At the r2SCAN+rVV10 level, the band of the Ge-H stretch of GeH bonded to three Ge (2 modes per cell) at the reacting site before the step Ge-H* + HfCl4 → Ge-HfCl3* + HCl on H-terminated Ge(100)-(2×1) (one H per dimer atom) (1.3 nm² per periodic cell) shows a lowest harmonic frequency in the band of 2053 cm-1, a highest harmonic normal-mode frequency within the band of 2060 cm-1, a harmonic infrared absorption frequency for surface-normal polarisation of 2060 cm-1 and a harmonic wavenumber for an electric field parallel to the surface of 2053 cm-1. According to r2SCAN+rVV10, the band of the antisymmetric Ge-H stretch of GeH3 bonded to Ge (2 modes per cell) at the reacting site after the step GeH4(g) → GeH3* + H* (at the two atoms of one dimer (bare Si and bare Ge)) on otherwise H-terminated Si(001)-2×1 (2.4 nm² per periodic cell) (remark: the product may have lower forms) has a lowest harmonic frequency in the band of 2138 cm-1 and a highest harmonic normal-mode frequency within the band of 2144 cm-1.